Computed values

At the r²SCAN+rVV10 level, C$_{12}$H$_{34}$Cl$_2$N$_4$O$_2$P$_2$Pt [P$\bar{1}$, #2] shows a principal EFG component V$_{zz}$ at the Cl site of -3.43 ×10²¹ V/m², an asymmetry parameter η of the Cl EFG tensor of 0.64, an unsigned quadrupole coupling constant (QCC) of Cl of 6.78 MHz and a position of the highest-frequency peak in the chlorine NQR spectrum of 3.61 MHz.
At the r²SCAN level, AgIn$_3$Sn$_2$S$_8$ [R3m, #160] shows a principal EFG component V$_{zz}$ at the Ag site of -1.36 ×10²¹ V/m², an asymmetry parameter η of the Ag EFG tensor of 0.00, a principal EFG component V$_{zz}$ at the In site of -3.00 ×10²¹ V/m², an asymmetry parameter η of the In EFG tensor of 0.84, an unsigned quadrupole coupling constant (QCC) of In of 56.0 MHz and a position of the highest-frequency peak in the indium NQR spectrum of 8.77 MHz.
At the r²SCAN level, Ni$_2$TiIn [P4/mmm, #123] shows a principal EFG component V$_{zz}$ at the Ni site of -4.87 ×10²¹ V/m², an asymmetry parameter η of the Ni EFG tensor of 0.00, an unsigned quadrupole coupling constant (QCC) of Ni of 19.1 MHz, a position of the highest-frequency peak in the nickel NQR spectrum of 9.54 MHz, a principal EFG component V$_{zz}$ at the Ti site of 2.74 ×10²¹ V/m² and an asymmetry parameter η of the Ti EFG tensor of 0.00.
At the r²SCAN level, CuAg$_5$ [P4/mmm, #123] shows a principal EFG component V$_{zz}$ at the Cu site of -0.16 ×10²¹ V/m², an asymmetry parameter η of the Cu EFG tensor of 0.00, an unsigned quadrupole coupling constant (QCC) of Cu of 0.827 MHz and a position of the highest-frequency peak in the copper NQR spectrum of 0.413 MHz.
According to r²SCAN, Co$_3$GeSi$_2$ [P6/mmm, #191] has a principal EFG component V$_{zz}$ at the Co site of -4.82 ×10²¹ V/m², an asymmetry parameter η of the Co EFG tensor of 0.35, an unsigned quadrupole coupling constant (QCC) of Co of 49.0 MHz, a position of the highest-frequency peak in the cobalt NQR spectrum of 10.4 MHz, a principal EFG component V$_{zz}$ at the Ge site of 31.0 ×10²¹ V/m² and an asymmetry parameter η of the Ge EFG tensor of 0.00.
At the r²SCAN level, InRhTeO6 [P-31c] shows a principal EFG component V$_{zz}$ at the In site of -1.24 ×10²¹ V/m², an asymmetry parameter η of the In EFG tensor of 0.00, an unsigned quadrupole coupling constant (QCC) of In of 23.2 MHz, a position of the highest-frequency peak in the indium NQR spectrum of 3.87 MHz, a principal EFG component V$_{zz}$ at the Rh site of -2.75 ×10²¹ V/m² and an asymmetry parameter η of the Rh EFG tensor of 0.00.
At the r²SCAN+rVV10 level, Ba3Au3As2 [Cmcm] shows a principal EFG component V$_{zz}$ at the As site of -15.1 ×10²¹ V/m², an asymmetry parameter η of the As EFG tensor of 0.32, an unsigned quadrupole coupling constant (QCC) of As of 114 MHz and a position of the highest-frequency peak in the arsenic NQR spectrum of 57.8 MHz.
According to r²SCAN, TiVInC [P$\bar{3}$m1, #164] has a principal EFG component V$_{zz}$ at the Ti site of 3.32 ×10²¹ V/m², an asymmetry parameter η of the Ti EFG tensor of 0.00, an unsigned quadrupole coupling constant (QCC) of Ti of 19.8 MHz, a position of the highest-frequency peak in the titanium NQR spectrum of 4.25 MHz, a principal EFG component V$_{zz}$ at the V site of 0.76 ×10²¹ V/m² and an asymmetry parameter η of the V EFG tensor of 0.00.
According to r²SCAN, SrRh$_2$Cu$_3$ [Cmcm, #63] has a principal EFG component V$_{zz}$ at the Sr site of -6.05 ×10²¹ V/m², an asymmetry parameter η of the Sr EFG tensor of 0.07, an unsigned quadrupole coupling constant (QCC) of Sr of 44.6 MHz, a position of the highest-frequency peak in the strontium NQR spectrum of 7.44 MHz, a principal EFG component V$_{zz}$ at the Rh site of 5.39 ×10²¹ V/m² and an asymmetry parameter η of the Rh EFG tensor of 0.40.
At the r²SCAN+U level, RbPbNpCl$_6$ [P$\bar{3}$1c, #163] shows a principal EFG component V$_{zz}$ at the Cl site of -4.29 ×10²¹ V/m², an asymmetry parameter η of the Cl EFG tensor of 0.71, an unsigned quadrupole coupling constant (QCC) of Cl of 8.48 MHz and a position of the highest-frequency peak in the chlorine NQR spectrum of 4.59 MHz.
At the r²SCAN+rVV10 level, PbAcInCl$_6$ [P4$_2$nm, #102] shows a principal EFG component V$_{zz}$ at the Ac site of 11.9 ×10²¹ V/m² and an asymmetry parameter η of the Ac EFG tensor of 0.78.
At the r²SCAN level, Zr2TaPd [P4/mmm] shows a principal EFG component V$_{zz}$ at the Zr site of 1.01 ×10²¹ V/m², an asymmetry parameter η of the Zr EFG tensor of 0.00, an unsigned quadrupole coupling constant (QCC) of Zr of 4.28 MHz, a position of the highest-frequency peak in the zirconium NQR spectrum of 1.28 MHz, a principal EFG component V$_{zz}$ at the Ta site of 29.4 ×10²¹ V/m² and an asymmetry parameter η of the Ta EFG tensor of 0.00.
At the r²SCAN level, YFe$_4$Zn [F$\bar{4}$3m, #216] shows a principal EFG component V$_{zz}$ at the Y site of 0.00 ×10²¹ V/m², a principal EFG component V$_{zz}$ at the Fe site of -8.04 ×10²¹ V/m², an asymmetry parameter η of the Fe EFG tensor of 0.00 and a principal EFG component V$_{zz}$ at the Zn site of 0.00 ×10²¹ V/m².
At the r²SCAN+U level, Sr$_3$FeGe$_2$O$_9$ [P$\bar{3}$m1, #164] shows a principal EFG component V$_{zz}$ at the Fe site of 0.09 ×10²¹ V/m², an asymmetry parameter η of the Fe EFG tensor of 0.00, a principal EFG component V$_{zz}$ at the Ge site of -0.33 ×10²¹ V/m², an asymmetry parameter η of the Ge EFG tensor of 0.00, an unsigned quadrupole coupling constant (QCC) of Ge of 1.58 MHz and a position of the highest-frequency peak in the germanium NQR spectrum of 0.263 MHz.
At the r²SCAN level, YRhZnSi$_2$ [I$\bar{4}$m2, #119] shows a principal EFG component V$_{zz}$ at the Y site of 1.17 ×10²¹ V/m², an asymmetry parameter η of the Y EFG tensor of 0.00, a principal EFG component V$_{zz}$ at the Rh site of -3.61 ×10²¹ V/m², an asymmetry parameter η of the Rh EFG tensor of 0.00, a principal EFG component V$_{zz}$ at the Zn site of 0.67 ×10²¹ V/m² and an asymmetry parameter η of the Zn EFG tensor of 0.00.
At the r²SCAN level, MnPt9Al2 [P4/mmm] shows a principal EFG component V$_{zz}$ at the Mn site of 0.10 ×10²¹ V/m², an asymmetry parameter η of the Mn EFG tensor of 0.00, an unsigned quadrupole coupling constant (QCC) of Mn of 0.836 MHz, a position of the highest-frequency peak in the manganese NQR spectrum of 0.251 MHz, a principal EFG component V$_{zz}$ at the Al site of -0.08 ×10²¹ V/m² and an asymmetry parameter η of the Al EFG tensor of 0.00.